Simulation summary

[hybrid DFT (HSE06)] cubic diindium trioxide, zinc replacing indium next to titanium replacing indium (Zn(In)–Ti(In)), charge +1, spin 1/2, on the In site with 6 O at a mean 2.19 Å and the In site with 6 O at a mean 2.19 Å, about C1 symmetry, nucleus: In with 6 O at 2.12 to 2.29 Å, 4.79 Å from the atom with the most spin (remark: a lower, rearranged state exists): ¹¹⁵In nuclear quadrupole coupling constant = -117 MHz, nuclear quadrupole coupling asymmetry η = 0.61, Voronoi atomic spin population ρ = 0.000 electrons, s-projected spin magnetization within the atom's PAW sphere = -0.002 electrons, atomic d spin population ρd (PAW sphere) = 0.002 electrons